First-principles data

compound; space group; method; activation energy of silver self-diffusion in the defect-free crystal from molecular dynamics with a DFT-corrected interatomic potential [eV]
AgSbO3; C2/m; PET-MAD corrected by r2SCAN, by classical dynamics; 1.33